Computed values

Calculations on (NH$_4$)$_2$NaInF$_6$ (Fm$\bar{3}$m) with DFT-HSE06 yield a calculated E$_g$ of 7.58 eV.
With DFT-HSE06, we obtain for KSr2TaO5 (Immm) a calculated E$_g$ of 4.92 eV.
With DFT-HSE06, we obtain for BiInO$_2$ (Pnma) a calculated E$_g$ of 0.00 eV.
With DFT-r2SCAN, we obtain for TaWSi$_4$ (P4/mmm) a calculated E$_g$ of 0.00 eV.
With DFT-HSE06, we obtain for Sc$_2$SeS$_2$ (Fddd) a calculated E$_g$ of 1.53 eV.
Calculations on C2H2N6 (P21/c) with DD-r2SCANH yield a calculated E$_g$ of 5.90 eV.
With DFT-r2SCAN, we obtain for Hf$_5$Zr$_{20}$C$_{25}$O (I4) (spin-paired calculation) a calculated E$_g$ of 0.00 eV.
With HSE06+D3, we obtain for Cd$_3$BeS$_4$ (I$\bar{4}$2m) a calculated E$_g$ of 2.82 eV.
With DFT-HSE06, we obtain for antiperovskite Ca$_3$BiN a calculated E$_g$ of 1.03 eV.
With DFT-HSE06, we obtain for KP (P2$_1$2$_1$2$_1$) a calculated E$_g$ of 1.77 eV.
Calculations on Gd2NCl3 (P-1) with DFT-HSE06 yield a calculated E$_g$ of 4.42 eV.
With DD-RSH-CAM with spin-orbit coupling, we obtain for HgZn$_4$Se$_4$S (Imm2) a calculated E$_g$ of 2.29 eV.
With r2SCAN+rVV10, we obtain for AgMg$_2$InSe$_4$ (Cm) a calculated E$_g$ of 0.59 eV.
Calculations on RbPbI3 (Pnma) with DFT-HSE06 yield a calculated E$_g$ of 3.13 eV.
With an optimally tuned hybrid with spin-orbit coupling, we obtain for Ag$_2$MgSiS$_4$ (Pmn2$_1$) a calculated E$_g$ of 3.44 eV.
With r2SCAN+rVV10, we obtain for Ac3InSe6 (Cmc21) a calculated E$_g$ of 2.25 eV.